Calculated properties

compound	space group	system	experiment	method	remark	result
Cu (copper)	Fm-3m	(221)-oriented surface, unreconstructed (111) vicinal	Cu (Fm-3m): mean surface energy 1.65 J/m² (solid-vapour)	RPBE on rescaled PBEsol geometries	not checked against measurements	surface energy per unit area 1.2 J/m²
Cu(111)/bcc Ta(110) CSL heterointerface containing In	-	in place of copper at 3.1 Å from the interface, solute coverage of one atom per 0.78 nm², 14 surface cells matched to 10, twisted by 10.2°, tantalum under 3.1% and -2.7% strain	-	DFT (r2SCAN)	not checked against measurements; an idealized interface, with no sites tried inside the Ta	energy change on moving the solute from a substitutional site in bulk Cu to the segregation site -0.30 eV
Nb solute at the (10-12)[1-210] symmetrical tilt grain boundary in hcp Ru	-	most energetically favourable site, 1 impurity atom per 0.69 nm²	-	DFT (r2SCAN)	-	nearest Ru neighbor distance of the Nb solute 2.60 angstrom; net Bader charge of the Nb solute 1.32 e; Voronoi polyhedral volume of the Nb solute atom 15.2 Å^3
boron-doped wurtzite GaN (6.25% of cation sites)	-	stress-free, Ga45B3N48 SQS supercell, one configuration	-	r2SCAN+rVV10	-	theoretical density 6.098 g/cm3; effective polar optical phonon frequency in the plane normal to c 566 1/cm; effective polar phonon frequency for E ∥ c 542 1/cm
bixbyite indium sesquioxide	-	hydrogen in an interstitial position (H_i), charge state +1	-	DFT (r2SCAN)	-	q_Bader(In) averaged over 2 atoms 2.9 Å from the defect center 1.94 e; Bader partial charge q on one indium atom lying 3.0 Å from the defect center 1.93 e; Bader partial charge q on one oxygen atom lying 3.2 Å from the defect center -1.28 e; Bader partial charge q on one oxygen atom lying 3.5 Å from the defect center -1.28 e; q_Bader(O) averaged over 2 atoms 3.6 Å from the defect center -1.28 e; Bader partial charge q on one indium atom lying 3.7 Å from the defect center 1.92 e
Rh	Fm-3m	Cd on Rh's site at the intrinsic stacking fault on (111)	-	RPBE on r2SCAN geometries	not checked against measurements	segregation energy at the site closest to the fault plane (negative = bound) -0.121 eV
wurtzite AlN with Ca on 8.33% of the cation sites and Ti on 8.33% of the cation sites	-	stress-free, one quasi-random Al40Ca4Ti4N48 cell	-	DFT (r2SCAN)	not checked against measurements	a lattice parameter 3.184 angstrom; lattice constant c 5.028 angstrom
TiI/C54-TiSi2(131) (Si/Ti-terminated, axis convention a < b < c)	-	-	-	rev-vdW-DF2	-	shortest Ti–Si bond length between adsorbate and surface 2.35 angstrom; shortest bond from adsorbate Ti to surface Ti 2.89 angstrom; shortest I–Ti bond length between adsorbate and surface 2.85 angstrom; length of the Ti–I bond in the adsorbed state 2.82 angstrom
α-quartz SiO2(0001) at a coverage of 9.7 F nm⁻²	-	etch step (*O)2SiF2 + CH3F(g) → (*O)SiF3 + *OCH3 (CH3F breaking the Si-O back bond), cell area 1.44 nm²	-	HSE06-D3(BJ)//r2SCAN+rVV10 with a CCSD(T) cluster correction	r2SCAN+rVV10 missed its lab check on barriers	activation energy E_a with respect to the adsorbed reactant state 3.03 eV; TS energy relative to isolated reactants 2.85 eV; backward barrier 2.38 eV; overall E_a (max. rise from any state to a later state) 3.03 eV
amorphous Ga-Zn oxide (Ga:Zn = 1:1)	-	O atom (neighbours Ga at 1.79 Å (which has 4 O), Zn at 1.93 Å (3 O), Zn at 1.96 Å (4 O); 3.35 Å from the defect) at an O vacancy (charge +1; the missing O was bonded to 4 Zn; nearest metals Zn at 1.9 Å, Zn at 1.9 Å, Zn at 2.1 Å, Zn at 2.8 Å and Ga at 3.3 Å)	-	HSE06 on r2SCAN geometries	not checked against measurements; a learned potential made the glass; this form is never the stable one in HSE06	isotropic hyperfine interaction constant of the ¹⁷O nucleus -42.4 MHz; principal ¹⁷O hyperfine coupling constant of smallest magnitude -32.4 MHz; intermediate-magnitude principal value of the ¹⁷O hyperfine tensor -32.8 MHz; ¹⁷O hyperfine coupling A_zz (largest-magnitude principal value) -62.0 MHz
surface reaction SiF2I* → SiF2* + I* on the Ni-terminated δ-Ni2Si(100) surface (axes b < a < c)	-	-	-	harmonic transition-state theory on optB88-vdW//rev-vdW-DF2	the same calculation in rev-vdW-DF2 missed its lab check on barriers	log10 of the reverse rate constant in s⁻¹ at 300 °C, per site at unit coverages 9.7
amorphous Al2O3 with 7.2 OH per nm²	-	surface Al atom (bonded to 5 O, and to O of the adsorbate; 2.0 Å below the adsorbate-free surface's top heavy atom) beside intact adsorbed MeCHO, coverage 0.90 per nm²	-	r2SCAN ΔSCF on r2SCAN+rVV10 geometries	one small patch, and a learned potential made the glass; the surface is metastable, as it has a lower form; its calibration, in a metal, may not carry over; at best metastable, as a reacted form is lower	Al 2p3/2 XPS binding energy referred to the vacuum level of the surface before adsorption and calibrated to a single measured peak 79.87 eV
gas-phase dissociation tBuCOOH → CH3C(CH2)(CH3)C(O)OH + H	-	parent molecule: pivalic acid	-	CCSD(T)//ωB97X-D3(BJ)	not checked against measurements	ΔE_diss(0 K) 4.34 eV
polar orthorhombic Pca21 phase of ZrO2 in which lanthanum replaces 6.25% of the cations, filling consecutive cation planes normal to c one at a time, and 1.56% of the oxygen atoms are removed for charge balance	-	Zr30La2O63 cell at its equilibrium lattice parameters	-	hybrid DFT (HSE06)	-	mean static k value at fixed strain 26.6; ε_11^S (static, a = long axis) 22.4; ε_b at fixed strain (static) 27.8; static dielectric tensor component ε_33 at fixed strain, with 3 along the polar axis c 29.8
HfO2 (hafnium dioxide)	Pca21	vacancy–fluorine complex (Va_O–F_O), most favourable atomic arrangement for each defect charge	-	hybrid DFT (HSE06)	the supercell may bias an open shell's anisotropy; not checked against measurements	CTL (+1/0) referenced to the valence band edge, cell volume changed hydrostatically by -1.5% 5.099 eV; CTL (+1/0) referenced to the valence band edge, cell volume changed hydrostatically by +1.5% 5.070 eV; Fermi level above E_V at which the stable charge state changes between +1 and 0, with -2% biaxial strain in the (001) plane 5.056 eV; Fermi level above E_V at which the stable charge state changes between +1 and 0, with +2% biaxial strain in the (001) plane 5.096 eV; CTL (+1/0) referenced to the valence band edge at -1% strain, uniaxial loading along [100] 5.055 eV; CTL (+1/0) referenced to the valence band edge at +1% strain, uniaxial loading along [100] 5.106 eV
ZrRhSn	P-62c	r2SCAN structure	-	DFT-PBEsol	-	v_F (Fermi-surface average) 2.60 ×10⁵ m/s
As-site-doped GaAs (F-43m) with 8.1×10²⁰ Si atoms per cm³ (3.7% of that sublattice)	-	regularly spaced neutral dopants, constrained to the pristine r2SCAN cell, no SO coupling	-	DFT (r2SCAN)	the same calculation in HSE06 missed its lab check	band-filling shift of the absorption edge for as many holes in the rigid bands of the dopant-free host 0.471 eV; optical effective mass m*_opt (undoped host, rigid bands, same hole concentration) 0.413 m_e; unscreened plasmon energy of the undoped host at matched hole density in the rigid-band approximation (RBA) 1.65 eV
an O vacancy in amorphous InGaZnO4	-	64 sampled sites that can trap electrons, Fermi level at the conduction band minimum	-	hybrid DFT (HSE06)	a learned potential made the glass; not checked against measurements	proportion of sites with a stable charge of +2 64 %; proportion of sites with a stable charge of 0 36 %
clean β-Ga2O3(010)	-	reaction Ga(tfac)3* + 3 H* (on O) → Ga vacancy holding 3 H + Ga(tfac)3(g) (tfac = trifluoroacetylacetonate) at a top Ga atom (originally bonded to 3 O), 1.37 nm² supercell	-	RPBE//r2SCAN+rVV10	not checked against measurements; a state may be metastable; crowded by its periodic images; the surface is metastable, as it has a lower form	desorption energy (E_des) of the etch product -0.18 eV
dimer-reconstructed Si(100)-(2×1) surface with each dimer atom capped by one H	-	etch step (*Si)2SiCl2 → the surface without it + SiCl2(g) (SiCl2 leaving; once the site has reacted with 1 HCl), 1.18 nm² supercell	-	HSE06-D3(BJ)//r2SCAN+rVV10 with a ωB97M-V cluster correction	r2SCAN+rVV10 missed its lab check on barriers; a spin crossing wasn't calculated; the saddle may be that of another motion	overall activation energy with desorption included, taken as the largest climb from any state to a later one 3.55 eV
polar orthorhombic (Pca21) Hf0.5Zr0.5O2	-	(001) film, -2% biaxial strain, Hf16Zr16O64 SQS cell, homogeneous polarization switching with polar and spacer layers interchanged	-	DFT (r2SCAN)	not checked against measurements	polarization reversal barrier 65.6 meV per formula unit; switched charge density along c divided by two (P_s) 58.9 μC/cm²
gaseous AlFBr	-	name: bromofluoroaluminium	-	ωB97X-D3(BJ)	-	charge on the Al atom from Hirshfeld population analysis (HPA) 0.48 e; charge on the F atom from Hirshfeld population analysis (HPA) -0.30 e; charge on the Br atom from Hirshfeld population analysis (HPA) -0.17 e; Hirshfeld ρ_s(Al) 0.81; Hirshfeld ρ_s(F) 0.06; Hirshfeld ρ_s(Br) 0.14
β-Si3N4(0001) with 6.0 OH and 6.0 NH per nm²	-	H2O adsorbed on a full inhibitor layer of bis(dimethylamino)dimethylsilane (bound by SiMe2(NMe2)2 + H* → SiC4H12N* + C2H7N; 2.0 per nm²), 1.50 nm² cell	-	r2SCAN+rVV10	the slab has a lower form	nearest-neighbor distance from the molecule's H to surface N 1.66 angstrom; nearest-neighbor distance from the molecule's O to surface H 1.66 angstrom; nearest-neighbor distance from the molecule's H to surface O 2.21 angstrom; relative lengthening of the molecule's most elongated O-H bond upon adsorption 5 %; net charge of the adsorbed molecule by Bader charge analysis -0.03 e
SiHMe3 adsorbed on bare TiN(111), ending in Ti	-	coverage 1.08 per nm², reacted: split into SiC3H7 (on Ti) and 3 × H (on Ti), 1 Si-H and 2 C-H bonds opened	-	r2SCAN+rVV10	this method missed its lab check; the slab's magnetism is unchecked; the slab's magnetism is probably much exaggerated; other products may be lower	energy of reactive adsorption from the gas phase, negative for exothermic adsorption -5.02 eV
an isolated pair of neutral Zn and In atoms	-	lowest electronic state found	-	scalar-relativistic r2SCAN	-	energy of the second-lowest electron configuration found relative to the lowest at r = 0.8 Å 0.66 eV; energy of the second-lowest electron configuration found relative to the lowest at r = 1 Å 0.44 eV; energy of the second-lowest electron configuration found relative to the lowest at r = 1.3 Å 0.70 eV; energy of the second-lowest electron configuration found relative to the lowest at r = 1.4 Å 0.34 eV; energy of the second-lowest electron configuration found relative to the lowest at r = 1.5 Å 0.03 eV; energy of the second-lowest electron configuration found relative to the lowest at r = 1.6 Å 0.24 eV
single Cu atom adsorbed on a suspended h-BN monolayer	-	-	-	rev-vdW-DF2	not checked against measurements	binding energy of the free neutral atom to the sheet (positive if bound) 0.37 eV
the gas-phase dissociative electron attachment e⁻ + (CH2SiH2)2 → C2H7Si2⁻ (SMILES [CH]1[SiH2]C[SiH2]1) + H	-	parent molecule: 1,3-disilacyclobutane	-	r2SCAN-D4//ωB97X-D3(BJ)	not checked against measurements	thermochemical threshold at 0 K 2.32 eV
a 5-layer stack of WS2 in AbA CaC AbA BcB CbC stacking	-	sites lettered from the bottom, anions in capitals	-	DFT (LDA)	not checked against measurements	valence band edge E_v relative to the vacuum above the top surface -5.336 eV; conduction-band minimum (CBM) measured from the upper-surface vacuum level -4.402 eV
an O vacancy near the interface of Al2O3 on GaN(0001)	-	3.2 Å into the amorphous Al2O3 from interface 2, the N face, (000-1), of GaN against Al2O3, at a site bonded to 3 Al, Fermi level at the VBM of GaN, against O2 molecules	-	HISS	one site in one model; includes a wider rearrangement of the stack; not converged with the cell's size; a lower structure may be missing; not checked against measurements	E^f (q = +2) -0.08 eV
Ir(acac)2 + H → Ir(acac) + H(acac) (all species adsorbed on Ir(211))	-	Hacac: acetylacetone (enol), acac: acetylacetonate	-	RPBE//rev-vdW-DF2	the path may rise further; a lower path, on which other bonds change too, may exist; the barrier may be far too high, as the path may not begin at the reactant's lowest pose; only an estimate, as no saddle converged	activation barrier from reactants adsorbed at infinite separation 2.45 eV
Mo(CO)6 adsorbed on a free sheet of graphene	-	coverage 0.77 per nm², intact	-	r2SCAN+rVV10	-	E_def(surface) 0.00 eV; deformation energy of the adsorbate 0.01 eV; adsorbate-surface interaction energy relative to the deformed fragments -0.42 eV; nonlocal dispersion component of E_ads -0.30 eV
NH3* + I* → NH2* + HI* on the Si-terminated IrSi(011) surface (b < a < c)	-	-	-	RPBE//rev-vdW-DF2	not checked against measurements	Δ_rE for separately adsorbed species 1.47 eV